DFT results

crystal & space group & method & result & experiment \\
\hline
alpha-As$_{2}$Se$_{3}$ & - & r2SCAN+D4 & calculated E$_{g}$ (direct) 1.85 eV & As2Se3 (phase not stated): smallest direct gap 2.0 eV (single crystal, 300 K, optical absorption) \\
Na$_{3}$MgHP$_{2}$O$_{8}$ & P-1 & HSE & calculated E$_{g}$ (direct) 6.86 eV; density ρ 2.88 g/cm³; energy relative to competing phases -5 meV per atom & - \\
LiYS$_{2}$ & P2$_{1}$2$_{1}$2$_{1}$ & HSE & calculated E$_{g}$ (direct) 3.21 eV & - \\
NaLuOsH$_{6}$ & F-43m & HSE & calculated E$_{g}$ (direct) 4.23 eV & - \\